First-principles data

r2SCAN gives IrPSe (space group #198) a formation energy of -0.74 eV per atom. HSE06 gives HgAg$_2$GeSeS$_3$ (space group #7) a calculated band gap of 1.35 eV. r2SCAN predicts that Rh$_6$NbTi$_5$ (space group #71) has a shear modulus of 78 GPa and a Young's modulus of 208 GPa. r²SCAN+rVV10 gives HgCa$_3$ (space group #62) an elongation of the equilibrium shape of 1.06, a flatness of the equilibrium shape of 1.005, a share of the equilibrium shape on its main form of face of 14 %, a mean surface energy of the equilibrium shape of 0.67 J/m², a formation energy of a 5 nm particle of -0.166 eV per atom and a sphericity of the equilibrium shape of 0.97.